When NaMgSb (F-43m) is calculated with the relaxation of a second structure type (r2SCAN), the ΔEg (DFT, original → ZrBeSi-type structure) is -0.80 eV and the relative volume change on going to the ZrBeSi-type phase is -4.4 %.